Computed values

With r2SCAN+rVV10, we obtain for an isolated Pd adatom on Rh(100) (remark: the program warned about an electronic state) a minimum adatom–Rh distance in the ground-state adsorption geometry of 2.61 Å, a perpendicular height over the clean surface's highest atom, in the most favorable site of 1.78 Å, a Bader charge in the ground-state adsorption site of -0.07 e and an abs(ms) of the adatom from Hirshfeld partitioning, lowest-energy adsorption site of 0.00 Bohr magnetons.